Ba2Te3(110) (space group I4_1md), 9.4 Å film | optB88-vdW (remark: doubtful: it includes the strain energy of another functional's geometry) | surface energy: 0.50 J/m²